DFT results

Calculations on the reaction MoF6 → MoF5* + F* (dissociative adsorption) on clean alpha-Al₂O₃ (0001) (1.37 nm² cell) with HSE06-D3(BJ)//r2SCAN+rVV10 (remark: r2SCAN+rVV10 missed its lab check on barriers; a barrierless path may exist; a lower path may exist; the path was followed in a higher electronic state; the saddle covers only part of the step; the saddle may be that of another motion) yield a ΔE‡ measured from the infinitely separated reactants of -0.55 eV. Calculations on the reaction [C5H7O2]* + Ru(tmm)(CO)3 → [C5H7O2]Ru(tmm)(CO)2* + CO (Ru(tmm)(CO)3 = tricarbonyl(trimethylenemethane)ruthenium) at a full inhibitor layer of acetylacetone (enol) (bound by Hacac + NH2* → C5H7O2* + NH3; 3.4 per nm²) on a-Si₃N₄ surface bearing 4.3 NH₂ groups and 4.3 NH groups per nm² (1.16 nm² cell) with ωB97M-V//r2SCAN+rVV10 (remark: not checked against measurements; from a constrained structure, not a true saddle; its edge-sharing tetrahedra may be unusually reactive; one patch of a glass that a learned potential made; the slab has a lower form) yield a transition-state level, with the zero of energy at the separated reactants of 1.45 eV and a reaction barrier from the adsorbed state of 1.99 eV. Calculations on the reaction O-H* + HfCl4 → O-HfCl3* + HCl at a full inhibitor layer of pyrrole (bound by pyrrole + OH* → C4H4N* + H2O; 3.3 per nm²) on OH-terminated amorphous HfO₂ (6.7 OH nm⁻²) (1.19 nm² cell) with r2SCAN+rVV10 (remark: not checked against measurements; from a constrained structure, not a true saddle; one patch of a glass that a learned potential made; the true top may be higher) yield a transition-state level, with the zero of energy at the separated reactants of 0.09 eV, a reaction barrier from the adsorbed state of 1.03 eV and an inhibitor-induced shift in transition-state energy (inhibited minus uninhibited surface, each at its best site) of 1.73 eV. With rev-vdW-DF2//r2SCAN+rVV10, we obtain for the reaction Hf(MeCp)2Me(OMe) → Hf(MeCp)2(OMe)* + Me* (Hf(MeCp)2Me(OMe) = methoxo(methyl)bis(methylcyclopentadienyl)hafnium) at a full inhibitor layer of butylphosphonic acid (bound by BuPO3H2 → PC4H10O3* + ½ H2; 5.4 per nm²) on clean W(110) surface (1.48 nm² cell) (remark: not checked against measurements; a surface atom is drawn up, over an unknown barrier; from a constrained structure, not a true saddle; its electronic state is in doubt; the inhibitors move aside, over an unknown barrier) a transition-state level, with the zero of energy at the separated reactants of 11.59 eV, a reaction barrier from the adsorbed state of 12.14 eV and an inhibitor-induced shift in transition-state energy (inhibited minus uninhibited surface, each at its best site) of 14.13 eV. Calculations on the reaction O-H* + Ru(EtCp)2 → O-Ru(EtCp)* + EtCpH (Ru(EtCp)2 = bis(ethylcyclopentadienyl)ruthenium) at a full inhibitor layer of bis(dimethylamino)dimethylsilane (bound by SiMe2(NMe2)2 + H* → SiC4H12N* + C2H7N; 2.1 per nm²) on OH-terminated amorphous SiO₂ (4.1 OH nm⁻²) (1.45 nm² cell) with rev-vdW-DF2//r2SCAN+rVV10 (remark: not checked against measurements; one patch of a glass that a learned potential made; the slab has a lower form) yield a transition-state level, with the zero of energy at the separated reactants of 2.41 eV, a reaction barrier from the adsorbed state of 3.16 eV, a final-state energy with products adsorbed, relative to reactants at infinite separation of 1.78 eV and a reaction energy to the fully separated products, referenced to the separated reactants of 2.28 eV. Calculations on the reaction HfCl4 → HfCl3* + Cl* at a full inhibitor layer of pyridine (bound by pyridine → C5H4N* + ½ H2; 4.6 per nm²) on clean Mo(110) surface (1.54 nm² cell) with r2SCAN+rVV10 (remark: not checked against measurements) yield a transition-state level, with the zero of energy at the separated reactants of 0.65 eV, a reaction barrier from the adsorbed state of 1.13 eV and an inhibitor-induced shift in transition-state energy (inhibited minus uninhibited surface, each at its best site) of 3.84 eV. Calculations on the reaction Ru(EtCp)2 → C14H17Ru* + H* (by C-H scission, on the surface's metal atoms; Ru(EtCp)2 = bis(ethylcyclopentadienyl)ruthenium) at a full inhibitor layer of trimethoxy(propyl)silane (bound by Si(nPr)(OMe)3 → SiC5H13O2* + CH3O*; 1.7 per nm²), less one molecule per cell, on bare TiN(100) (1.78 nm² cell) with optB88-vdW//r2SCAN+rVV10 (remark: not checked against measurements; a higher saddle may lie on the way; from a constrained structure, not a true saddle; its electronic state is in doubt; other bonds change too) yield a transition-state level, with the zero of energy at the separated reactants of 0.12 eV, a reaction barrier from the adsorbed state of 1.29 eV and an inhibitor-induced shift in transition-state energy (inhibited minus uninhibited surface, each at its best site) of -0.09 eV. Calculations on the reaction Hf(NO3)4 → HfN4O12* (with its ring open) at a full inhibitor layer of (dimethylamino)trimethylsilane (bound by SiMe3(NMe2) → SiC5H14N* + ½ H2; 1.9 per nm²) on clean Ru(0001) surface (1.57 nm² cell) with rev-vdW-DF2//r2SCAN+rVV10 (remark: not checked against measurements; from a constrained structure, not a true saddle; other bonds change too; the inhibitors move aside, over an unknown barrier; the top may be a constrained point on the way into the layer) yield a transition-state level, with the zero of energy at the separated reactants of -1.05 eV. Calculations on the reaction [C4H9S]* + HfCl4 → Cl* + [C4H9S]HfCl3 at a full inhibitor layer of butanethiol (bound by BuSH + OH* → C4H9S* + H2O; 3.0 per nm²), less one molecule per cell, on monoclinic ZrO₂(1̄11), hydroxylated (4.5 bridging OH per nm²) (1.33 nm² cell) with HSE06-D3(BJ)//r2SCAN+rVV10 (remark: not checked against measurements; from a constrained structure, not a true saddle; the products lie above the transition state; the top may be a constrained point on the way into the layer) yield a transition-state level, with the zero of energy at the separated reactants of -1.50 eV. Calculations on the reaction O-H* + Hf(NMe2)4 → O-Hf(NMe2)3* + HNMe2 (Hf(NMe2)4 = tetrakis(dimethylamido)hafnium) at a full inhibitor layer of butanethiol (bound by BuSH + OH* → C4H9S* + H2O; 2.7 per nm²) on OH-terminated amorphous TiO₂ (4.1 OH nm⁻²) (1.46 nm² cell) with rev-vdW-DF2//r2SCAN+rVV10 (remark: not checked against measurements; a lower path may exist; a surface atom is drawn up, over an unknown barrier; from a constrained structure, not a true saddle; one patch of a glass that a learned potential made; the top may be a constrained point on the way into the layer) yield a transition-state level, with the zero of energy at the separated reactants of -0.46 eV and an inhibitor-induced shift in transition-state energy (inhibited minus uninhibited surface, each at its best site) of 1.31 eV.